Calculated properties

- alpha-Al2O3 in R-3c, interstitial Fe, net spin 2 μB at charge +4 and 1 μB at charge +3: DD-r2SCAN (remark: an unsure charge correction; such values missed their lab check) Franck–Condon relaxation energy in charge state +4 after a vertical transition from charge state +3 1.06 eV, HR factor, q = +4, starting at the q = +3 geometry 13, energy of the effective phonon mode at charge +4, 1D configuration coordinate for the +4/+3 transition 74 meV, Franck–Condon relaxation energy in charge state +3 after a vertical transition from charge state +4 1.09 eV, HR factor, q = +3, starting at the q = +4 geometry 13, energy of the effective phonon mode at charge +3, 1D configuration coordinate for the +4/+3 transition 75 meV
- monoclinic HfO2 in No. 14, silicon–silicon defect pair (Si_Hf–Si_Hf), N↑ − N↓ equivalent to 0 μB at q = 0 and 1 μB at q = -1: HSE06 (remark: one charge is never the lowest (negative U); from an extrapolated curve; such values missed their lab check) Franck–Condon relaxation energy in charge state -1 after a vertical transition from charge state 0 2.52 eV
- wurtzite GaN in P63mc, Al on Ga's site next to a vacancy of Ga, net spin 3 μB at charge 0 and 2 μB at charge -1: HSE06 (remark: the spin is unsure; such values missed their lab check) Franck–Condon relaxation energy in charge state 0 after a vertical transition from charge state -1 0.49 eV, HR factor, q = 0, starting at the q = -1 geometry 12, energy of the effective phonon mode at charge 0, 1D configuration coordinate for the 0/-1 transition 34 meV, Franck–Condon relaxation energy in charge state -1 after a vertical transition from charge state 0 0.46 eV, HR factor, q = -1, starting at the q = 0 geometry 10, energy of the effective phonon mode at charge -1, 1D configuration coordinate for the 0/-1 transition 37 meV
- Si-I, tin–nitrogen defect pair (Sn_Si–N_Si), N↑ − N↓ equivalent to 1 μB at q = 0 and 0 μB at q = -1: HSE06 (remark: such values missed their lab check) Franck–Condon relaxation energy in charge state 0 after a vertical transition from charge state -1 0.29 eV, HR factor, q = 0, starting at the q = -1 geometry 15, energy of the effective phonon mode at charge 0, 1D configuration coordinate for the 0/-1 transition 19 meV, Franck–Condon relaxation energy in charge state -1 after a vertical transition from charge state 0 0.18 eV, HR factor, q = -1, starting at the q = 0 geometry 10, energy of the effective phonon mode at charge -1, 1D configuration coordinate for the 0/-1 transition 17 meV
- ZnGaInO4 in No. 10, lithium–lithium defect pair (Li_Zn–Li_Zn), ordered cation arrangement, net magnetization 0 μB (q = 0), 1 μB (q = -1), local-minimum rather than ground-state structure for q = -1: HISS (remark: from an extrapolated curve; such values missed their lab check) Franck–Condon relaxation energy in charge state 0 after a vertical transition from charge state -1 3.16 eV, Franck–Condon relaxation energy in charge state -1 after a vertical transition from charge state 0 5.06 eV
- 4H-SiC in No. 186, oxygen–nitrogen defect pair (O_C–N_C), h and k C sites, moment 0 μB for q = +1 and 1 μB for q = 0, metastable structure for q = +1: HISS (remark: one charge is never the lowest (negative U); such values missed their lab check) Franck–Condon relaxation energy in charge state +1 after a vertical transition from charge state 0 1.13 eV
- zinc-blende GaAs in No. 216, substitutional bismuth impurity at the gallium site: DD-RSH-CAM (remark: unreliable, as a larger cell changes the relaxation energy greatly) E_rel (h⁺ capture at q = 0) 0.27 eV
- alpha-quartz SiO2, boron in an interstitial position, overall spin moment 0 μB when the defect charge is -1, 1 μB when it is -2, metastable arrangement when it is -2: r2SCAN (remark: such values missed their lab check) Franck–Condon relaxation energy in charge state -1 after a vertical transition from charge state -2 1.27 eV, HR factor, q = -1, starting at the q = -2 geometry 42, energy of the effective phonon mode at charge -1, 1D configuration coordinate for the -1/-2 transition 24 meV, energy of the effective phonon mode at charge -2, 1D configuration coordinate for the -1/-2 transition 30 meV, FWHM at 0 K of the luminescence from hole capture by a centre of charge -2 0.59 eV
- wurtzite AlN, vacancy–carbon defect pair (V_Al–C_N), N↑ − N↓ equivalent to 1 μB at q = +3 and 0 μB at q = +2: DD-r2SCAN (remark: it has rearranged away from the named sites; the same atoms are lower as another defect; an unsure charge correction; such values missed their lab check) Franck–Condon relaxation energy in charge state +3 after a vertical transition from charge state +2 0.98 eV, HR factor, q = +3, starting at the q = +2 geometry 21, energy of the effective phonon mode at charge +3, 1D configuration coordinate for the +3/+2 transition 40 meV, Franck–Condon relaxation energy in charge state +2 after a vertical transition from charge state +3 1.25 eV, HR factor, q = +2, starting at the q = +3 geometry 24, energy of the effective phonon mode at charge +2, 1D configuration coordinate for the +3/+2 transition 48 meV
- wurtzite ZnO, substitutional carbon impurity at the oxygen site, overall spin moment 0 μB when the defect charge is +6, 1 μB when it is +5, metastable arrangement when it is +6: HSE06 (remark: one charge is never the lowest (negative U); an unsure charge correction; from an extrapolated curve; such values missed their lab check) Franck–Condon relaxation energy in charge state +5 after a vertical transition from charge state +6 1.06 eV
- wurtzite BeO in P63mc, F on O's site, net spin 0 μB at charge -1 and 1 μB at charge -2: HSE06 (remark: one charge is never the lowest (negative U); from an extrapolated curve; such values missed their lab check) Franck–Condon relaxation energy in charge state -2 after a vertical transition from charge state -1 1.66 eV, HR factor, q = -2, starting at the q = -1 geometry 23
- diamond-cubic Ge in No. 227, silicon–vacancy pair (V_Ge–Si_Ge), overall spin moment 0 μB when the defect charge is 0, 1 μB when it is -1, metastable arrangement when it is -1: HSE06 (remark: the spin is unsure; the pair isn't bound at some charges; depends on the cell's size; such values missed their lab check) Franck–Condon relaxation energy in charge state 0 after a vertical transition from charge state -1 0.05 eV, HR factor, q = 0, starting at the q = -1 geometry 7.1, energy of the effective phonon mode at charge 0, 1D configuration coordinate for the 0/-1 transition 8 meV, Franck–Condon relaxation energy in charge state -1 after a vertical transition from charge state 0 0.04 eV, HR factor, q = -1, starting at the q = 0 geometry 4.0, energy of the effective phonon mode at charge -1, 1D configuration coordinate for the 0/-1 transition 9 meV